Calculated properties

## Cd-doped polar orthorhombic HfO2 (Pca2₁) with Cd on 9.38% of cation sites and charge-compensating vacancies on 4.69% of O sites, fully relaxed, single Hf29Cd3O61 SQS
r2SCAN+rVV10 results
unit-cell volume per cation site: 33.36 Å3
mean anion polar displacement (fluorite reference): 0.243 angstrom

## antipolar o-ZrO2 (Pbca), at zero stress
r2SCAN+rVV10 results
unit-cell volume per cation site: 33.64 Å3